Within PET-MAD-S 1.6 (machine-learned potential), ordered HfGe0.75Sn0.25 (R3m, no. 160) (remark: doubtful: it relaxed to a cell whose proportions differ from the given one's by over 8%) is found to have a VRH shear modulus G of 38.68 GPa, a VRH-averaged elastic modulus E of 103.9 GPa, an elastic constant C11 of 134.3 GPa, an elastic constant C12 of 87.80 GPa, an elastic constant C13 of 100.7 GPa and an elastic constant C33 of 150.4 GPa.
CdHgYEr (F-43m, no. 216) was studied in PET-OMat-S (machine-learned potential), where its VRH shear modulus G equals 25.21 GPa, its VRH-averaged elastic modulus E equals 66.27 GPa, its elastic constant C11 equals 78.68 GPa, its elastic constant C12 equals 49.74 GPa, its elastic constant C44 equals 36.57 GPa and its ν (Hill average) equals 0.314.
GaSc5N6 (C2/m, no. 12) was studied in PET-OMAD-S (machine-learned potential), where its VRH shear modulus G equals 139.6 GPa, its VRH-averaged elastic modulus E equals 337.8 GPa, its ν (Hill average) equals 0.210, its longitudinal sound speed in the polycrystalline material equals 8.885 km s⁻¹, its transverse acoustic velocity vT in polycrystalline form equals 5.382 km s⁻¹ and its elastic Debye temperature θD equals 799.4 K.
Within PET-OMat-S (machine-learned potential), PdCoRu2Si8 (P2/m, no. 10) is found to have a VRH shear modulus G of 38.16 GPa, a VRH-averaged elastic modulus E of 105.7 GPa, a ν (Hill average) of 0.385, a longitudinal sound speed in the polycrystalline material of 6.088 km s⁻¹, a transverse acoustic velocity vT in polycrystalline form of 2.635 km s⁻¹ and an elastic Debye temperature θD of 360.1 K.
Within MACE-MPA-0 (machine-learned potential), ordered Mg0.5Zn0.5O (R-3m, no. 166) is found to have a VRH shear modulus G of 76.31 GPa, a VRH-averaged elastic modulus E of 197.6 GPa and a relative energy E_rel (reference: Pmc21 structure) of 42.30 meV/atom.
Sn3STe2 (P-3m1) was studied in DFT (PBE), where its VRH shear modulus G equals 26.80 GPa, its VRH-averaged elastic modulus E equals 66.81 GPa, its elastic constant C11 equals 77.91 GPa, its elastic constant C12 equals 23.45 GPa, its elastic constant C13 equals 32.30 GPa and its elastic constant C33 equals 63.55 GPa.
Ge3CO8 (C2, no. 5) (in the unit cell of Si3CO8) was studied in MACE-MPA-0 (machine-learned potential), where its VRH shear modulus G equals 29.14 GPa and its VRH-averaged elastic modulus E equals 71.47 GPa.
HfN (P63/mmc, no. 194) was studied in PET-OMAD-S (machine-learned potential), where its VRH shear modulus G equals 152.7 GPa, its VRH-averaged elastic modulus E equals 380.1 GPa, its elastic constant C11 equals 466.1 GPa, its elastic constant C12 equals 160.7 GPa, its elastic constant C13 equals 124.1 GPa and its elastic constant C33 equals 485.2 GPa. In the lab, HfN (Fm-3m) shows a Young's modulus of 420 GPa (ceramic, 298 K, 5% porosity). In the lab, HfN (rock salt, Fm-3m) shows a shear modulus of 174 GPa.
Within PET-OMat-S (machine-learned potential), NiCoRu2Si8 (Cm, no. 8) is found to have a VRH shear modulus G of 55.53 GPa, a VRH-averaged elastic modulus E of 149.4 GPa, a ν (Hill average) of 0.345, a longitudinal sound speed in the polycrystalline material of 6.581 km s⁻¹, a transverse acoustic velocity vT in polycrystalline form of 3.199 km s⁻¹ and an elastic Debye temperature θD of 445.2 K.
GeSn4C (Imm2, no. 44) was studied in PET-MAD-S 1.6 (machine-learned potential), where its VRH shear modulus G equals 23.86 GPa and its VRH-averaged elastic modulus E equals 63.20 GPa.
CdZnGa4O8 (C2/m) was studied in GFN1-xTB (tight binding), where its VRH shear modulus G equals 37.36 GPa and its VRH-averaged elastic modulus E equals 99.33 GPa.
Within MACE-MPA-0 (machine-learned potential), Ga2Fe3Mo3C2 (P-4m2, no. 115) is found to have a VRH shear modulus G of 96.11 GPa, a VRH-averaged elastic modulus E of 253.0 GPa, an elastic constant C11 of 404.1 GPa, an elastic constant C12 of 145.2 GPa, an elastic constant C13 of 146.0 GPa and an elastic constant C33 of 384.4 GPa.